Simulation summary

DFT-r2SCAN gives Ba₂AgRuO₆ (No. 26) a ΔE_f of -1.73 eV atom⁻¹.